Calculated properties

At the r2SCAN+U level, CoMnO3 (R-3, no. 148) (absolute temperature 600 K) shows an intragranular κ_lat along the a axis (grain size 100 nm) of 6.2 W/m·K, a κ_L ∥ b (within one 100 nm grain) of 6.2 W/m·K and an intragranular κ_lat along the c axis (grain size 100 nm) of 4.7 W/m·K.

According to r2SCAN+rVV10 and r2SCAN, ZnBeTe2 (Pmc21, no. 26) has a C11 of 101 GPa, a C12 of 37.5 GPa, a C13 of 25.1 GPa, a C22 of 104 GPa, a C23 of 26.4 GPa and a C33 of 123 GPa.

At the HSE06 with spin–orbit coupling level, free holes in ThOs4As12 (Im-3, no. 204) shows a peak thermoelectric power factor per relaxation time at 300 K of 2.7 ×10¹⁰ W/(m K² s), a peak thermoelectric power factor per relaxation time at 600 K of 9.3 ×10¹⁰ W/(m K² s) and a peak thermoelectric power factor per relaxation time at 900 K of 18 ×10¹⁰ W/(m K² s).

At the DFT-r2SCAN level, BaSr11Al4O16F4 (P422, no. 89) shows a powder SHG coefficient of 0.00 pm/V and a maximum SHG coefficient d for parallel pump and harmonic polarizations of 0.00 pm/V.